DFT results

At the r²SCAN+U level, trigonal CaCl<sub>6</sub>RbU in P-31c, trigonal shows a mean Bader atomic volume of rubidium of 30.1 Å3, a mean Bader atomic volume of calcium of 13.2 Å3, a mean Bader atomic volume of uranium of 22.0 Å3 and a mean Bader atomic volume of chlorine of 37.5 Å3.

At the r²SCAN level, cubic AlCoIrV in F-43m, cubic shows a mean Bader atomic volume of vanadium of 9.1 Å3, a mean Bader atomic volume of cobalt of 13.2 Å3, a mean Bader atomic volume of iridium of 24.5 Å3 and a mean Bader atomic volume of aluminum of 5.0 Å3.

At the r²SCAN level, MnCo5Zn2 in I4/mmm shows a mean Bader atomic volume of manganese of 10.4 Å3, a mean Bader atomic volume of cobalt of 11.9 Å3 and a mean Bader atomic volume of zinc of 11.8 Å3.

At the r²SCAN level, Y4UP5 in Immm shows a mean Bader atomic volume of yttrium of 15.1 Å3, a mean Bader atomic volume of uranium of 20.8 Å3 and a mean Bader atomic volume of phosphorus of 29.5 Å3.

According to r²SCAN+rVV10, monoclinic La<sub>6</sub>Sb<sub>3</sub>SeTe<sub>2</sub> in C2/m, monoclinic has a mean Bader atomic volume of lanthanum of 24.5 Å3, a mean Bader atomic volume of antimony of 43.7 Å3, a mean Bader atomic volume of tellurium of 42.9 Å3 and a mean Bader atomic volume of selenium of 36.5 Å3.

According to r²SCAN+rVV10, trigonal FeTe<sub>2</sub>W in P3m1, trigonal has a mean Bader atomic volume of iron of 12.0 Å3, a mean Bader atomic volume of tungsten of 16.3 Å3 and a mean Bader atomic volume of tellurium of 31.6 Å3.

At the r²SCAN level, orthorhombic SiTa<sub>5</sub> in Cmmm, orthorhombic shows a mean Bader atomic volume of tantalum of 17.0 Å3 and a mean Bader atomic volume of silicon of 18.1 Å3.

According to r²SCAN, tetragonal Pd<sub>4</sub>Sb<sub>4</sub>TiZr<sub>2</sub> in I-42m, tetragonal has a mean Bader atomic volume of zirconium of 14.9 Å3, a mean Bader atomic volume of titanium of 11.5 Å3, a mean Bader atomic volume of palladium of 22.5 Å3 and a mean Bader atomic volume of antimony of 28.5 Å3.

According to r²SCAN+rVV10, triclinic C<sub>26</sub>H<sub>18</sub>Br<sub>2</sub>Cl<sub>2</sub>CuN<sub>4</sub>O<sub>6</sub>S<sub>2</sub> in P-1, triclinic has a mean Bader atomic volume of nitrogen of 12.1 Å3, a mean Bader atomic volume of hydrogen of 5.7 Å3, a mean Bader atomic volume of copper of 11.0 Å3, a mean Bader atomic volume of carbon of 10.2 Å3, a mean Bader atomic volume of oxygen of 17.2 Å3 and a mean Bader atomic volume of sulfur of 6.1 Å3.

At the r²SCAN level, rhombohedral Ca<sub>2</sub>LaNi<sub>8</sub>Pt in R-3m, rhombohedral shows a mean Bader atomic volume of calcium of 12.3 Å3, a mean Bader atomic volume of lanthanum of 19.4 Å3, a mean Bader atomic volume of nickel of 14.0 Å3 and a mean Bader atomic volume of platinum of 23.3 Å3.

According to r²SCAN, orthorhombic AgGa<sub>2</sub>Zn in Pmna, orthorhombic has a mean Bader atomic volume of silver of 19.3 Å3, a mean Bader atomic volume of zinc of 15.1 Å3 and a mean Bader atomic volume of gallium of 17.0 Å3.

At the r²SCAN+rVV10 level, Ag5AlCl8 in No. 119 shows a mean Bader atomic volume of silver of 22.7 Å3, a mean Bader atomic volume of aluminum of 4.6 Å3 and a mean Bader atomic volume of chlorine of 31.3 Å3.

According to r²SCAN+rVV10, rhombohedral CaSeTeY in R3m, rhombohedral has a mean Bader atomic volume of calcium of 14.1 Å3, a mean Bader atomic volume of yttrium of 16.8 Å3, a mean Bader atomic volume of tellurium of 42.4 Å3 and a mean Bader atomic volume of selenium of 35.4 Å3.

At the r²SCAN+rVV10 level, tetragonal RuY<sub>2</sub> in I4/mmm, tetragonal shows a mean Bader atomic volume of yttrium of 21.2 Å3 and a mean Bader atomic volume of ruthenium of 32.4 Å3.

According to r²SCAN, rhombohedral BaGa<sub>2</sub>O<sub>7</sub>Sb<sub>2</sub> in R32, rhombohedral has a mean Bader atomic volume of barium of 26.6 Å3, a mean Bader atomic volume of gallium of 8.9 Å3, a mean Bader atomic volume of antimony of 24.8 Å3 and a mean Bader atomic volume of oxygen of 17.6 Å3.

According to r²SCAN, tetragonal FePd<sub>2</sub>Pt<sub>2</sub> in I4/mmm, tetragonal has a mean Bader atomic volume of iron of 9.6 Å3, a mean Bader atomic volume of palladium of 14.8 Å3 and a mean Bader atomic volume of platinum of 16.9 Å3.

At the r²SCAN level, cubic AmO<sub>6</sub>OsRa<sub>2</sub> in Fm-3m, cubic shows a mean Bader atomic volume of radium of 25.4 Å3, a mean Bader atomic volume of americium of 16.3 Å3, a mean Bader atomic volume of osmium of 10.9 Å3 and a mean Bader atomic volume of oxygen of 13.1 Å3.

At the r²SCAN+U+rVV10 level, C6H12CuN6O10 in P-1 shows a mean Bader atomic volume of copper of 9.0 Å3, a mean Bader atomic volume of carbon of 6.1 Å3, a mean Bader atomic volume of oxygen of 14.8 Å3, a mean Bader atomic volume of nitrogen of 12.7 Å3 and a mean Bader atomic volume of hydrogen of 3.5 Å3.

According to r²SCAN, trigonal Ac<sub>3</sub>Ga<sub>6</sub>O<sub>14</sub> in P321, trigonal has a mean Bader atomic volume of gallium of 8.3 Å3, a mean Bader atomic volume of actinium of 21.9 Å3 and a mean Bader atomic volume of oxygen of 14.3 Å3.

At the r²SCAN level, La2Au4GaAl3 in P-4m2 shows a mean Bader atomic volume of lanthanum of 22.3 Å3, a mean Bader atomic volume of gold of 30.0 Å3, a mean Bader atomic volume of gallium of 16.1 Å3 and a mean Bader atomic volume of aluminum of 9.1 Å3.

According to r²SCAN, trigonal Ca<sub>2</sub>Pt<sub>7</sub>Si<sub>12</sub> in P-3, trigonal has a mean Bader atomic volume of calcium of 12.8 Å3, a mean Bader atomic volume of platinum of 23.4 Å3 and a mean Bader atomic volume of silicon of 12.6 Å3.

At the r²SCAN level, ScMg3 in P4/mmm shows a mean Bader atomic volume of scandium of 18.8 Å3 and a mean Bader atomic volume of magnesium of 24.2 Å3.

According to r²SCAN, MnPdCu2 in Pmmn has a mean Bader atomic volume of manganese of 11.1 Å3, a mean Bader atomic volume of palladium of 17.0 Å3 and a mean Bader atomic volume of copper of 12.4 Å3.

At the r²SCAN level, tetragonal AgAu<sub>6</sub> in P4/mmm, tetragonal shows a mean Bader atomic volume of silver of 15.0 Å3 and a mean Bader atomic volume of gold of 19.4 Å3.